Calculated properties

According to HSE06+D3, C4O2Se4 (P21/c) (+1.5% biaxial strain in the (010) plane) has a unit-cell parameter a of 4.258 Å, a b-axis length of 12.10 Å, a length of lattice vector c of 8.145 Å, a mass density of 3.150 g/cm³, a ⟨d_NN⟩ of 1.500 Å and a shortest O nearest-neighbour distance of 1.201 Å. According to MEAM (force field), A15 V₃Pd (under +2.25% shear between [001] and [110]) has an elastic strain energy of 1.454 meV per atom and a shear stress τ of 1.445 GPa. According to rev-vdW-DF2, SrAg2SeTe (P3m1) (+1.5% biaxial strain in the (10-10) plane) (remark: doubtful: the gap is so narrow that the bands may be crossed or inverted) has a theoretical bandgap energy of 0.11 eV. According to HSE06, BeCu2GeS4 (I-4) has a mass density of 4.042 g/cm³, a ⟨d_NN⟩ of 2.178 Å, a unit-cell parameter a of 5.247 Å, a length of lattice vector c of 10.06 Å and an average S-site bond length (4 nearest neighbors) of 2.244 Å. According to HSE06, orthorhombic CoNi₄Cu₃ (Cmmm) (remark: doubtful: it relaxed to a cell whose proportions differ from the given one's by over 8%) has a N(E) within ~0.2 eV of E_F of 0.279 states/eV per atom, a DOS spin polarization near E_F of -6.29 % and a largest single-site spin moment (m_max) of 2.045 Bohr magnetons. At the SCAN level, hcp ruthenium (P6₃/mmc) (under +1.12% shear between [11̄00] and [0001]) shows a N(E) within ~0.2 eV of E_F of 0.758 states/eV per atom and an average electron speed at the Fermi level of 6.794 10⁵ m/s. According to mBJ, monoclinic C₁₀H₈I₂N₂Pt (C2/c) has a theoretical bandgap energy of 2.10 eV. At the MACE-MPA-0 (machine-learned potential) level, tetragonal AgIn₃Sb₂Se₂ (P4̄m2) shows an E_form of -0.27 eV/atom. At the v2-sregTM level, cubic WCo₇ (Fm3̄m) ((001) plane strained biaxially by +2%) shows a N(E) within ~0.2 eV of E_F of 0.820 states/eV per atom, a DOS spin polarization near E_F of -68.34 % and a largest single-site spin moment (m_max) of 2.023 Bohr magnetons. At the MGGAC level, orthorhombic RbHg₂InTe₄ (I222) shows a CBM effective mass of 0.29 mₑ. According to PET-OMat-S (machine-learned potential), tetragonal Li₂MnCl₄ (I4̄) has an atomic volume of 24.8 Å³ per atom. At the PBEsol0 level, SrPdS (I41md) shows an atomic volume of 20.8 Å³ per atom. At the PET-OMat-S (machine-learned potential) level, Y8AsP3Sb4 (I4/mmm) (remark: without LO-TO splitting) shows a highest Γ-point phonon frequency of 227 1/cm. According to PBEsol, monoclinic Al₇P₆Sb (Cm) (uniaxial strain ε = +1.5% along [010]) has a CBM effective mass of 0.33 mₑ. According to LDA, GaAlN2 (Cm) (+1.5% biaxial strain in the (100) plane, other dimensions held) has a CBM effective mass of 0.24 mₑ. At the MACE-MPA-0 (machine-learned potential) level, HgMn3S2Te2 (R3m) shows a frequency of the lowest Γ-point optical mode (negative values denote imaginary frequencies) of 25.91 1/cm.